magnesium yttrium fluoride (MgY$_{2}$F$_{8}$) (space group C2/m), (001)-oriented surface, 12.9 Å slab; GGA-PBEsol; surface formation energy 0.66 J/m^2
SrGaAlSe4 (space group P4/nbm); PET-OMat-S (machine-learned potential); bulk elastic modulus 26 GPa